First-principles data

Within r2SCAN+rVV10, α-bismuth monobromide is found to have a hole effective mass in the heaviest direction of 2.57 m₀, a VB1–VB2 splitting at the VBM of 0.10 eV, a minimum energy separation to the next conduction band for states near the CBM of 0.01 eV and a minimum splitting between the top two valence bands near the VBM of 0.03 eV. Within r²SCAN, orthorhombic Ag2BaSiSe4 in #23 is found to have a hole effective mass in the heaviest direction of 0.551 m₀ and a VB1–VB2 splitting at the VBM of 1.57 eV. orthorhombic Ga3BO6 in #33 was studied in r²SCAN, where its hole effective mass in the heaviest direction equals 14.5 m₀, its VB1–VB2 splitting at the VBM equals 0.06 eV, its minimum energy separation to the next conduction band for states near the CBM equals 1.91 eV, its minimum splitting between the top two valence bands near the VBM equals 0.00 eV, its magnitude of the exchange splitting of the conduction band edge equals 0.00 eV and its magnitude of the exchange splitting of the valence band edge equals 0.00 eV. Within r2SCAN+rVV10, AsTeI in P3m1 is found to have a hole effective mass in the heaviest direction of 0.95 m₀, a VB1–VB2 splitting at the VBM of 0.73 eV, a minimum energy separation to the next conduction band for states near the CBM of 0.31 eV, a minimum splitting between the top two valence bands near the VBM of 0.60 eV and a heavier-carrier mean m* of 0.59 m₀. monoclinic Se2S in #5 was studied in r²SCAN, where its hole effective mass in the heaviest direction equals 0.68 m₀, its VB1–VB2 splitting at the VBM equals 1.31 eV, its minimum energy separation to the next conduction band for states near the CBM equals 1.50 eV and its minimum splitting between the top two valence bands near the VBM equals 0.16 eV. orthorhombic MnAs2 in #24 was studied in r2SCAN+rVV10, where its hole effective mass in the heaviest direction equals 2.02 m₀, its VB1–VB2 splitting at the VBM equals 0.27 eV, its minimum energy separation to the next conduction band for states near the CBM equals 0.36 eV and its minimum splitting between the top two valence bands near the VBM equals 0.19 eV. Within r2SCAN+rVV10, hexagonal BaCd2As2 in #194 is found to have a hole effective mass in the heaviest direction of 0.90 m₀, a VB1–VB2 splitting at the VBM of 0.44 eV, a minimum energy separation to the next conduction band for states near the CBM of 0.02 eV, a minimum splitting between the top two valence bands near the VBM of 0.35 eV, a heavier-carrier mean m* of 0.16 m₀ and an electron–hole directional contrast of 13.4. Within GGA-PBE, orthorhombic BaYInTe3 in #44 is found to have a hole effective mass in the heaviest direction of 1.23 m₀, a hole DOS mass of 0.77 m₀, a VB1–VB2 splitting at the VBM of 1.15 eV and a minimum splitting between the top two valence bands near the VBM of 1.01 eV. Within r²SCAN, rhombohedral potassium niobate is found to have a hole effective mass in the heaviest direction of 2.03 m₀, a VB1–VB2 splitting at the VBM of 0.02 eV, a minimum energy separation to the next conduction band for states near the CBM of 0.00 eV, a minimum splitting between the top two valence bands near the VBM of 0.02 eV, a magnitude of the exchange splitting of the conduction band edge of 0.00 eV and a magnitude of the exchange splitting of the valence band edge of 0.00 eV. Within r²SCAN, RbHg2AsBr2 in P-4m2 (remark: or more) is found to have a hole effective mass in the heaviest direction of 50 m₀. tetragonal Cd7Te6I2 in #115 was studied in r2SCAN+rVV10, where its hole effective mass in the heaviest direction equals 6.55 m₀, its VB1–VB2 splitting at the VBM equals 0.00 eV, its minimum energy separation to the next conduction band for states near the CBM equals 0.70 eV, its minimum splitting between the top two valence bands near the VBM equals 0.00 eV and its mean in-plane effective mass of electrons m_e* equals 0.13 m₀. cubic cesium tin chloride was studied in r2SCAN+rVV10, where its hole effective mass in the heaviest direction equals 0.09 m₀, its VB1–VB2 splitting at the VBM equals 3.00 eV, its minimum energy separation to the next conduction band for states near the CBM equals 0.00 eV, its minimum splitting between the top two valence bands near the VBM equals 3.00 eV and its heaviest directional mass among electrons and holes equals 0.33 m₀. monoclinic TlFeS2 in #12 was studied in r²SCAN, where its hole effective mass in the heaviest direction equals 8.02 m₀, its VB1–VB2 splitting at the VBM equals 0.26 eV, its minimum energy separation to the next conduction band for states near the CBM equals 0.00 eV and its minimum splitting between the top two valence bands near the VBM equals 0.06 eV. Within r²SCAN, alamosite (lead metasilicate) is found to have a hole effective mass in the heaviest direction of 12.58 m₀, a VB1–VB2 splitting at the VBM of 0.03 eV, a minimum energy separation to the next conduction band for states near the CBM of 0.00 eV, a minimum splitting between the top two valence bands near the VBM of 0.00 eV, a magnitude of the exchange splitting of the conduction band edge of 0.00 eV and a magnitude of the exchange splitting of the valence band edge of 0.00 eV. orthorhombic Ca3In2As4 in #58 was studied in r2SCAN+rVV10, where its hole effective mass in the heaviest direction equals 0.73 m₀, its VB1–VB2 splitting at the VBM equals 0.16 eV, its minimum energy separation to the next conduction band for states near the CBM equals 0.15 eV, its minimum splitting between the top two valence bands near the VBM equals 0.08 eV, its magnitude of the exchange splitting of the conduction band edge equals 0.00 eV and its magnitude of the exchange splitting of the valence band edge equals 0.00 eV. rhombohedral AcCrS3 in #167 was studied in r2SCAN+rVV10, where its hole effective mass in the heaviest direction equals 0.42 m₀, its VB1–VB2 splitting at the VBM equals 0.65 eV, its minimum energy separation to the next conduction band for states near the CBM equals 0.00 eV and its minimum splitting between the top two valence bands near the VBM equals 0.56 eV. monoclinic In2ZrS4Cl2 in #12 was studied in r2SCAN+rVV10, where its hole effective mass in the heaviest direction equals 15.67 m₀, its VB1–VB2 splitting at the VBM equals 0.28 eV, its minimum energy separation to the next conduction band for states near the CBM equals 0.47 eV, its minimum splitting between the top two valence bands near the VBM equals 0.19 eV, its minimum in-plane m_e* equals 0.82 m₀ and its in-plane electron mass anisotropy m*_max/m*_min equals 3.6. cubic Ba2AlSbO6 in #225 was studied in r²SCAN, where its hole effective mass in the heaviest direction equals 1.81 m₀, its VB1–VB2 splitting at the VBM equals 0.00 eV, its minimum energy separation to the next conduction band for states near the CBM equals 3.45 eV, its minimum splitting between the top two valence bands near the VBM equals 0.00 eV, its magnitude of the exchange splitting of the conduction band edge equals 0.00 eV and its magnitude of the exchange splitting of the valence band edge equals 0.00 eV. monoclinic CuSe2Cl in #14 was studied in r2SCAN+rVV10, where its hole effective mass in the heaviest direction equals 14.88 m₀, its VB1–VB2 splitting at the VBM equals 0.07 eV, its minimum energy separation to the next conduction band for states near the CBM equals 0.23 eV and its minimum splitting between the top two valence bands near the VBM equals 0.00 eV. monoclinic SrLaFe2N3 in #5 was studied in r²SCAN, where its hole effective mass in the heaviest direction equals 9.78 m₀, its VB1–VB2 splitting at the VBM equals 0.78 eV, its minimum energy separation to the next conduction band for states near the CBM equals 0.02 eV, its minimum splitting between the top two valence bands near the VBM equals 0.50 eV, its magnitude of the exchange splitting of the conduction band edge equals 0.00 eV and its magnitude of the exchange splitting of the valence band edge equals 0.00 eV. Within r²SCAN, wurtsalt ZnZrN2 is found to have a hole effective mass in the heaviest direction of 1.61 m₀, a VB1–VB2 splitting at the VBM of 0.00 eV, a minimum energy separation to the next conduction band for states near the CBM of 1.55 eV and a minimum splitting between the top two valence bands near the VBM of 0.00 eV. TlBa2BiS4 in Cmmm was studied in r2SCAN+rVV10, where its hole effective mass in the heaviest direction equals 0.40 m₀, its VB1–VB2 splitting at the VBM equals 0.86 eV, its minimum energy separation to the next conduction band for states near the CBM equals 0.65 eV, its minimum splitting between the top two valence bands near the VBM equals 0.62 eV and its heavier-carrier mean m* equals 0.29 m₀. Ba2BiTaO6 in C2/m was studied in r²SCAN, where its hole effective mass in the heaviest direction equals 0.49 m₀, its VB1–VB2 splitting at the VBM equals 1.69 eV, its minimum energy separation to the next conduction band for states near the CBM equals 0.28 eV, its minimum splitting between the top two valence bands near the VBM equals 1.44 eV, its magnitude of the exchange splitting of the conduction band edge equals 0.00 eV and its magnitude of the exchange splitting of the valence band edge equals 0.00 eV. Within r²SCAN, CsKP3 in Fmmm is found to have a hole effective mass in the heaviest direction of 1.151 m₀, a VB1–VB2 splitting at the VBM of 0.86 eV and an n-type Fermi surface complexity factor N_v*K* of 4.0. Within r²SCAN, hexagonal CaGa2P2 in #194 is found to have a hole effective mass in the heaviest direction of 0.40 m₀, a VB1–VB2 splitting at the VBM of 1.44 eV, a minimum energy separation to the next conduction band for states near the CBM of 0.00 eV, a minimum splitting between the top two valence bands near the VBM of 1.34 eV and a heavier-carrier mean m* of 0.35 m₀. monoclinic Hg3Br2 in #12 was studied in r2SCAN+rVV10, where its hole effective mass in the heaviest direction equals 2.02 m₀, its hole DOS mass equals 1.57 m₀, its VB1–VB2 splitting at the VBM equals 1.11 eV and its minimum splitting between the top two valence bands near the VBM equals 1.00 eV. CuGeBO4 in I-4 was studied in r²SCAN, where its hole effective mass in the heaviest direction equals 11.02 m₀, its VB1–VB2 splitting at the VBM equals 0.57 eV, its minimum direct CB1–CB2 splitting near the CBM equals 3.90 eV and its minimum splitting between the top two valence bands near the VBM equals 0.41 eV. orthorhombic indium oxyiodide in #59 was studied in r²SCAN, where its hole effective mass in the heaviest direction equals 44.29 m₀, its VB1–VB2 splitting at the VBM equals 0.17 eV, its minimum energy separation to the next conduction band for states near the CBM equals 2.09 eV, its minimum splitting between the top two valence bands near the VBM equals 0.00 eV and its r2SCAN hole effective mass averaged in the layer plane equals 0.67 m₀. tetragonal chromium sulfide chloride in #109 was studied in r2SCAN+rVV10, where its hole effective mass in the heaviest direction equals 9.93 m₀, its VB1–VB2 splitting at the VBM equals 0.12 eV, its minimum energy separation to the next conduction band for states near the CBM equals 0.00 eV and its minimum splitting between the top two valence bands near the VBM equals 0.00 eV. Within r²SCAN, half-Heusler HfRhSb in F-43m is found to have a hole effective mass in the heaviest direction of 0.50 m₀, a VB1–VB2 splitting at the VBM of 0.00 eV, a minimum energy separation to the next conduction band for states near the CBM of 0.43 eV and a minimum splitting between the top two valence bands near the VBM of 0.00 eV. cubic CsSnI3 in Pm-3m was studied in r²SCAN, where its hole effective mass in the heaviest direction equals 0.054 m₀ and its VB1–VB2 splitting at the VBM equals 2.00 eV. rock-salt magnesium oxide was studied in r²SCAN, where its hole effective mass in the heaviest direction equals 2.25 m₀, its VB1–VB2 splitting at the VBM equals 0.00 eV, its minimum energy separation to the next conduction band for states near the CBM equals 5.00 eV and its minimum splitting between the top two valence bands near the VBM equals 0.00 eV.